Simulation summary

compound  space group  system  theory  result
SrAl2HfO6  Imm2, No. 44  (100) in-plane biaxial strain of +3%  PBE  volume per atom 11 Å³/atom
Cd4ZnSe5  I-4m2  -  r2SCAN  cell parameter a 4.257 Å; lattice constant c 30.44 Å; mass density 5.478 g/cm3; mean distance to the closest neighbouring atom 2.602 Å
TiZrCN  P4/mmm, No. 123  -1.5% uniaxial deformation along [100]  revTPSS  volume per atom 11 Å³/atom
γ-CuTi-type TiAg  -  -  LDA  minimum optical phonon frequency ω_min at the Γ point (imaginary modes negative) 103.4 1/cm